Simulation summary

1. CO₂ adsorbate on the clean (0001) surface of titanium, coverage 0.84 per nm², intact: rev-vdW-DF2 (remark: the program warned about an electronic state) shortest bond from adsorbate C to surface Ti 2.10 angstrom